Compound & Symmetry & Functional & Volume per atom [Å^3/atom] \\
\hline
ZnH$_{12}$TeO$_9$ & R3 & MACE-MPA-0 (machine-learned potential) & 9.2 \\